Computed values

[PBEsol] ScTiCu4In2 (P4/mmm): E_f = -0.26 eV/atom
[PET-OMAD-S (machine-learned potential)] ZrTa2AlC2 (P6_3/mmc): V/N = 13.7 Å^3/atom
[vdW-DF-cx] ordered Sc0.5In0.5N (R3m), +1.5% [0001] uniaxial strain, lateral dimensions fixed: theoretical direct gap E_g,dir = 1.321 eV
[PBEsol] Ba2CaS3 (Immm) (remark: doubtful): electron effective mass = 0.42 m_0
[mBEEF] PtCu (Pmma) (remark: doubtful: it includes the strain energy of another functional's geometry): E_f = -0.11 eV/atom
[r²SCAN] RbCsSc2Te4 (P-6m2): volumetric mass density = 4.823 g/cm^3, mean nearest-neighbour distance = 3.155 Å, unit cell dimension a = 4.339 Å, cell length c = 17.29 Å, Te-site bond length averaged over the 3 nearest neighbours = 2.973 Å
[optB88-vdW] ZrIrGe (P-6m2): near-Fermi-level density of states (DOS, window half-width ≈ 0.2 eV) = 0.692 states/eV per atom, ⟨v_F⟩ = 4.132 10⁵ m/s
[MACE-MPA-0 (machine-learned potential)] KInSi2O6 (C2/c): G_Hill = 55.90 GPa, Young's modulus (Voigt–Reuss–Hill average) = 141.3 GPa, ω_max(Γ) of the simulation cell = 981.8 cm-1, Poisson's ratio (Voigt–Reuss–Hill average) = 0.264, longitudinal acoustic velocity (polycrystalline average) = 6.633 km s⁻¹, aggregate shear-wave velocity V_S = 3.755 km s⁻¹
[rev-vdW-DF2] YScPt2Sb2 (P-4m2) (remark: doubtful: it includes the strain energy of another functional's geometry): mixing enthalpy with respect to F-43m YPtSb and F-43m ScPtSb = 10.42 meV atom⁻¹
[r²SCAN] Cs2NaGaBr6 (Fm-3m): lowest optical-branch frequency at the BZ center (negative for an imaginary mode) = 25.93 cm-1, direction-averaged optical dielectric constant = 3.228, mean long-wavelength refractive index = 1.797, extraordinary minus ordinary refractive index = 0.000
[SevenNet-l3i5 (machine-learned potential)] La2AsTe (R-3m): lowest optical-branch frequency at the BZ center (negative for an imaginary mode) = 79.33 cm-1
[EAM (force field)] Ta2PtTi3 (R-3m): G_Hill = 46.15 GPa, Young's modulus (Voigt–Reuss–Hill average) = 125.7 GPa, elastic tensor component C11 = 228.5 GPa, elastic tensor component C12 = 121.7 GPa, elastic tensor component C13 = 115.3 GPa, elastic tensor component C33 = 208.8 GPa
[PBEsol] Sr3SnSe4 (Cmmm): hole effective mass (harmonic mean over directions) = 0.664 m_0, G_Hill = 27.74 GPa, Young's modulus (Voigt–Reuss–Hill average) = 69.71 GPa, Poisson's ratio (Voigt–Reuss–Hill average) = 0.256, longitudinal acoustic velocity (polycrystalline average) = 4.134 km s⁻¹
[PBEsol] NiGaO3 (P6_3/mmc), -0.5% isotropic strain within the (11-20) plane: V/N = 9.8 Å^3/atom
[RPA@PBEsol] MnAlSi (I4mm) (remark: doubtful: it includes the strain energy of another functional's geometry): E_f = -0.36 eV/atom
[vdW-DF2] SrCaIn2Sn8 (C2/m) (remark: doubtful: it includes the strain energy of another functional's geometry): mixing enthalpy with respect to Immm SrInSn4 and Immm CaInSn4 = 0.830 meV atom⁻¹
[HSE06] Si3C (P-3m1), uniaxially strained by +1% along [11-20]: lowest optical-branch frequency at the BZ center (negative for an imaginary mode) = 87.23 cm-1
[PBEsol+DMFT] LuFeNO (P4/mmm): largest paramagnetic-state d-shell local moment at long times = 3.824 μ_B, largest instantaneous d-shell magnetic moment = 3.853 μ_B
[PBEsol] Pd3WS3Se2 (Cm) (remark: doubtful: the average over energy may be far from the value at the Fermi level itself, and can even change the other way): near-Fermi-level density of states (DOS, window half-width ≈ 0.2 eV) = 0.443 states/eV per atom
[r²SCAN] Nb2V3Ni (R-3m) (remark: without LO-TO splitting): highest optical phonon frequency at Γ = 353 cm-1
[r²SCAN] GeCdZn5Se7 (R3m): hole effective mass (harmonic mean over directions) = 0.471 m_0
[r²SCAN] ordered Mg0.5Hg0.5S (P-4m2), uniaxially strained by -2% along [100]: E_strain = 1.583 meV atom⁻¹, tension-positive uniaxial stress = -1.027 GPa
[PET-OMat-S (machine-learned potential)] BaGa5 (P6/mmm): elastic tensor component C11 = 54.82 GPa, elastic tensor component C12 = 40.17 GPa, elastic tensor component C13 = 16.07 GPa, elastic tensor component C33 = 59.05 GPa, elastic tensor component C44 = -11.58 GPa
[PBEsol+SOC] PrAuGe (P6_3mc): near-Fermi-level density of states (DOS, window half-width ≈ 0.2 eV) = 2.352 states/eV per atom, largest local spin magnetic moment μ_spin = 1.907 μ_B, largest absolute orbital contribution to an atom's magnetic moment = 1.731 μ_B